First-principles data

Compound; Case; Functional; Remark; log10 of the prefactor of the reaction from the adsorbed state in s⁻¹ at 400 °C; Decadic logarithm of the rate coefficient in s⁻¹ for reaction out of the adsorbed state at 400 °C
amorphous SiO2 with 4.1×10¹⁴ OH/cm²; "reaction O-[C3H9Si]* + MoO2Cl2 → O-MoO2Cl* + [C3H9Si]Cl at a full inhibitor layer of (dimethylamino)trimethylsilane (bound by SiMe3(NMe2) + H* → SiC3H9* + C2H7N; 2.8 per nm²), less one molecule per cell,, 10 Pa gas pressure, 1.45 nm² cell"; transition-state theory on r2SCAN+rVV10; "not checked against measurements; one patch of a glass that a learned potential made; the slab has a lower form; with estimated vibrations"; 13.2; 2.1